Simulation summary

Formula & Case & Functional & Remark & Initial-state Ga 1s core-level binding energy shift relative to the Ga average in the defect-free film [eV] & Ga 1s binding energy shift without final-state effects, relative to the same atom in the absence of the defect [eV] \\
\hline
InGaZnO4 with an amorphous structure & Ga atom (neighbours O at 1.82, 1.83 and 1.85 Å; H at 1.63 Å; nearest metal Zn at 2.70 Å; 1.63 Å from the defect) at an O vacancy holding two H (charge +2; as one H on metal and a hydroxyl; the missing O was bonded to 1 In, 1 Ga and 1 Zn; nearest metals Zn at 1.9 Å, Ga at 2.0 Å, In at 2.5 Å, Ga at 2.7 Å and Ga at 3.1 Å) & r2SCAN & not checked against measurements; a learned potential made the glass; without the cell's charged background, about 0.2 eV higher per unit of positive charge; with the core hole its sign may differ & 0.32 & 0.50 \\